{"formula": "bare (111)-oriented silver surface", "case": "C atom (in C2H5Zn; bonded to 2 H, C and Zn) of the adsorbed product of the step ZnEt2 → ZnEt* + Et*, 0.87 nm⁻² coverage", "xc": "PBEsol ΔSCF on r²SCAN+rVV10 geometries", "remark": "not checked against measurements; the product may have lower forms", "core-level C 1s binding-energy shift (relative to C bonded to 2 H, C and Zn in gaseous ZnEt2, after adding the adsorbate-free surface's work function) [eV]": -1.64}
{"formula": "germanium", "sg": "#227", "case": "ordered alloy with antimony at a site fraction x = 1/16 on the germanium sublattice, neutral Ge15Sb supercell, space group R3m", "xc": "r²SCAN", "mean lattice parameter ⟨a⟩ (host-cell basis) [Å]": 5.768}
{"formula": "cubic nickel monoaluminide", "sg": "#221", "case": "randomly distributed substitutional Rh on Ni sites, 11.8 defects per 100 lattice sites, i.e. 24% of the Ni sublattice", "xc": "PBEsol", "minimum Rh–Rh nearest-neighbor distance [Å]": 2.87, "shortest Rh–Ni distance [Å]": 2.83, "shortest Rh–Al distance [Å]": 2.49, "minimum Ni–Ni nearest-neighbor distance [Å]": 2.81, "shortest Ni–Al distance [Å]": 2.44, "minimum Al–Al nearest-neighbor distance [Å]": 2.75}
{"formula": "Br-doped ZnO (P63mc, 1.39% of O sites substituted, 5.9×10²⁰ cm⁻³)", "case": "periodically repeated neutral dopants, lattice constants fixed at the undoped r2SCAN values, no SOC", "xc": "LAK on r²SCAN geometries", "remark": "not checked against measurements", "EF relative to the CB edge (undoped host, rigid bands, equal number of added electrons) [eV]": 0.835, "density of states at the Fermi energy for a rigid-band model of the pristine host with equal electron density [per eV per cm³]": 1.4e+21}
{"formula": "baddeleyite-type hafnium oxide", "case": "Ta(Hf)–Zr(Hf), charge -1, spin 1, about C1 symmetry, nucleus: Zr with 7 O at 2.06 to 2.29 Å, part of the defect, 3.33 Å from the atom with the most spin", "xc": "HSE06", "remark": "hardly checked against measurements for such a metal; the isotropic part is numerically unsure by about 3 MHz; the isotropic part lacks core polarization", "⁹¹Zr isotropic hyperfine coupling constant [MHz]": 3.61}
{"formula": "Al substituting for Si at the coincidence interface of Pnma NiSi(010) with two sheets of graphene", "case": "substituting on the most open Si site, one solute atom per 1.13 nm², matched at 4:21 surface cells, rotated by 12.6°, graphene strained by 2.4% and 1%", "xc": "r²SCAN+rVV10", "remark": "not checked against measurements; an idealized interface, with no sites tried inside the graphene", "ΔE_seg from a substitutional site in bulk NiSi (negative = attractive) [eV]": -0.11}
{"formula": "bilayer of α-In2Se3-type Ga2Te3 (fourfold side down) in AbBcA CbBaC stacking", "case": "sites labeled bottom to top, uppercase for anions and lowercase for cations", "xc": "r²SCAN+rVV10", "remark": "not checked against measurements; rough, as the gap is nearly or fully closed; a layer's own planes slip at some shifts, so it may keep its form only by symmetry", "ΔE vs. AbBcA BaAcB stacking [meV per unit cell]": -1.47, "out-of-plane potential difference (top minus bottom, in vacuum) [mV]": -1236.5, "bottom-to-top interlayer electron transfer Δn [×10¹² cm⁻²]": -12.30}
{"formula": "clean (110)-oriented tungsten surface", "case": "one impact of a neutral 35 eV Ar atom, at normal incidence, aiming point 0.1 Å from the center of the largest gap between surface atoms, line of incidence 1.57 and 1.73 Å from two surface W atoms, substrate at 0 K, depths relative to the highest substrate atom, positive into the substrate", "xc": "r²SCAN molecular dynamics", "remark": "one trajectory, not a mean", "projectile depth d(t = 1 fs) [Å]": -3.97, "projectile depth d(t = 6 fs) [Å]": -3.32, "projectile depth d(t = 11 fs) [Å]": -2.67, "projectile depth d(t = 16.1 fs) [Å]": -2.02, "projectile depth d(t = 21.3 fs) [Å]": -1.38, "projectile depth d(t = 27.2 fs) [Å]": -0.74}
{"formula": "amorphous In-Zn oxide (In:Zn = 1:5)", "case": "O atom (bonded to 4 Zn; 3.08 Å from the defect) at an O vacancy (charge 0; the missing O was bonded to 4 Zn; nearest metals Zn at 1.7 Å, Zn at 1.8 Å, Zn at 1.9 Å, Zn at 2.1 Å and Zn at 3.2 Å)", "xc": "r²SCAN", "remark": "such values missed their lab check; a learned potential made the glass; it may ionize in a larger cell", "electric quadrupole coupling constant C_Q of the O-17 nucleus [MHz]": 3.13, "ηQ": 0.85}
{"formula": "am-Ga2O3", "case": "Ga atom (bonded to 4 O; 3.31 Å from the defect) at an O vacancy (charge +2; the missing O was bonded to 3 Ga; nearest metals Ga at 2.3 Å, Ga at 2.3 Å, Ga at 2.5 Å, Ga at 3.1 Å and Ga at 3.1 Å)", "xc": "r²SCAN", "remark": "such values missed their lab check; a learned potential made the glass", "⁷¹Ga QCC (C_Q) [MHz]": 28.9, "ηQ": 0.67}
{"formula": "cubic titanium carbide", "sg": "#225", "case": "He(i), alternative low-energy site, He kicks out a host C atom and occupies its site, coordinated by 6 Ti and 4 C, 0.43 Å from the nearest ideal C position, with host C displaced off-lattice", "xc": "RPBE on rescaled r²SCAN geometries", "remark": "not checked against measurements", "E − E_ref (no ZPE, ref. = most stable site in r2SCAN, with He adjacent to 6 Ti + 4 C and host C moved off-lattice) [eV]": 0.03}
{"formula": "tetragonal Al3 Ru2", "sg": "#139", "case": "tin diffusing by the vacancy mechanism, substitutional on the Al site, paired with V_Al", "xc": "optB86b-vdW on r²SCAN geometries", "remark": "not checked against measurements; an upper bound; activation energies built on it missed their lab check", "barrier to migration parallel to the (001) plane [eV]": 1.52, "upper limit on the migration energy for diffusion in all three dimensions [eV]": 3.78, "maximum saddle-point energy of the dopant-moving jumps, with the lowest dopant–vacancy pair as zero [eV]": 1.02}
{"formula": "Be atom dissolved interstitially in amorphous Ru50Ti50", "case": "largest interstitial voids as initial sites, relaxed, arithmetic mean over sites", "xc": "RPBE on r²SCAN geometries", "remark": "not checked against measurements; a learned potential made the glass; the glass settled further at some sites", "solution energy relative to bulk Be [eV]": -0.08, "saddle-point energy of the lowest-barrier hop relative to bulk Be [eV]": 0.68}
{"formula": "orthorhombic iridium monosilicide", "sg": "#62", "case": "Cu(Si)", "xc": "r²SCAN", "Cu Bader charge [e]": 0.20, "local magnetic moment on Cu [μ_B]": 0, "trace of the relaxation volume tensor [Å3]": 0.2, "nearest Cu–Ir separation [Å]": 2.53, "nearest Cu–Si separation [Å]": 2.61}
{"formula": "aqueous Ga-O scission with the HF/H3O⁺ pair as the etchant (GaCl2(H2O)-OGa(OH)2(H2O) cluster for Ga2O3)", "case": "3 additional explicit water molecules, 1 M preassociated etchant, incoming ligand binds to the metal first", "xc": "LC-ωPBE-D3(BJ)/SMD//B3LYP-D4", "remark": "this method missed its lab check; no saddle was found, so a constrained structure stands in for it; includes the metal's uptake of water; the metal may hold too few waters; forms with a further bridge, which can be much lower, were left out", "free energy of the second transition state (Ga–O bond breaking) relative to the isolated reactants at 25 °C [kJ/mol]": -14.9}
{"formula": "(01-12) facet of InF3", "case": "ligand transfer F* + Al(C2H5)3 → C2H5* + AlF(C2H5)2, which hands C2H5 to a top In atom (originally bonded to 6 F), 1.17 nm^2 surface supercell", "xc": "RPBE//r²SCAN+rVV10", "remark": "not checked against measurements", "lowest bound-state energy found, referenced to the separated reactants [eV]": -1.85, "ΔE (most strongly bound state found → separated products) [eV]": 1.15}
{"formula": "Cl loss from adsorbed Al(CH3)2Cl to give Al(CH3)2* and Cl* on the Al/Rh termination of RhAl(110) in the presence of preadsorbed Rh (15.8 atoms nm⁻²)", "case": "cell cross-section 1.01 nm^2", "xc": "r²SCAN+rVV10//rev-vdW-DF2", "remark": "the same calculation in rev-vdW-DF2 missed its lab check on clean surfaces' barriers", "ETS relative to the gas-phase reactant [eV]": -2.58, "ΔΔE_TS (covered − clean, each vs. gas phase) [eV]": -0.75}
{"formula": "As dangling bond (backed by two Ga and one In) with O in place of the As near the interface of Al2O3 on In0.5Ga0.5As(110)", "case": "d = 1.0 Å from interface 2 into In0.5Ga0.5As, lower In0.5Ga0.5As(110)/Al2O3 interface", "xc": "HSE06", "remark": "one site in one model; one charge is only metastable; the defect moves or rebonds away from this site; a nearby site is lower; a lower state of another sort isn't counted; includes a wider rearrangement of the stack; this method missed its lab check", "(0/-1) charge transition level above the VBM of In0.5Ga0.5As [eV]": 1.11}
{"formula": "wurtzite AlN", "sg": "P63mc", "case": "Ir on Al's site, charge -2, spin 1, about C3v symmetry, nucleus: Al with 4 N at 1.87 to 1.90 Å, 5.16 Å from the atom with the most spin, mean of 6 alike", "xc": "PBEsol on HSE06 geometries", "²⁷Al nuclear quadrupole coupling constant (NQCC) [MHz]": 2.20, "site spin magnetisation (Voronoi-cell integration) [electrons]": 0.002}
{"formula": "homogeneous gas-phase protolytic reaction between Sc(NH2)2Cl and NH3 producing Sc(NH2)3 and HCl", "xc": "collision-limit rate theory on PBE0-D3(BJ)//ωB97X-D3(BJ)", "remark": "the same calculation in ωB97M-V missed its lab check on rates; no saddle was found, and the real rate may be far lower; the pair may be trapped as a complex", "upper bound on log10(k∞/cm³ molecule⁻¹ s⁻¹) at 100 °C": -27.2, "upper bound on log10(k∞/cm³ molecule⁻¹ s⁻¹) at 200 °C": -23.4, "upper bound on log10(k∞/cm³ molecule⁻¹ s⁻¹) at 300 °C": -20.9, "upper bound on log10(k∞/cm³ molecule⁻¹ s⁻¹) at 400 °C": -19.1}
{"formula": "cubic trinickel aluminide", "sg": "#221", "case": "Br at a vacancy trap on the Ni sublattice", "xc": "r²SCAN", "remark": "not checked against measurements; run without spin, though r2SCAN would give the crystal moments; the small cell strains the interstitial, raising its energy", "log10 of the vacancy concentration per host atom required to trap 50% of the Br at 100 °C": -63.3, "log10 of the vacancy concentration per host atom required to trap 50% of the Br at 400 °C": -35.5, "log10 of the vacancy concentration per host atom required to trap 50% of the Br at 800 °C": -22.6}
{"formula": "the reaction CF2C(O)CC(CF3)O* → CF2C(O)CC(CF2)O* + F* on Al/Cu-terminated η2-CuAl(001) (axes b < c < a)", "xc": "r²SCAN+rVV10//rev-vdW-DF2", "remark": "the same calculation in rev-vdW-DF2 missed its lab check", "Ea from the adsorbed reactant [eV]": 0.44}
{"formula": "conversion of HF and GeF2(OH)(GeH3) to GeH4 and GeF3(OH) in an aqueous medium", "case": "1 M in pure H2O, no dissociation, no explicit solvent waters", "xc": "ωB97M-V/SMD//B3LYP-D4", "remark": "checked against only a few measurements; the continuum hydrates HF too weakly", "ΔG_rxn at 25 °C [kJ/mol]": 10.1, "ΔE_rxn (electronic) [kJ/mol]": 17.6}
{"formula": "fcc Cu Σ5(310)[001] symmetric tilt grain boundary with substitutional Ni", "case": "boundary decorated with one Ni atom per 0.20 nm², elongated along its normal at 0 K with the cross-section held fixed, bicrystal cell of 40 sites, smallest width 3.6 Å, interboundary distance 12 Å, strain computed from the undecorated bicrystal's length", "xc": "r²SCAN", "remark": "the boundary hardly binds this guest, so it's unlikely to reach this coverage", "d_Cu–Cu, most-stretched bond, at σ_max [Å]": 4.25, "radius of the largest void, to the nearest nucleus, at the highest stress [Å]": 2.2, "max. lateral slip, neighbouring atoms, at peak stress [Å]": 0.2}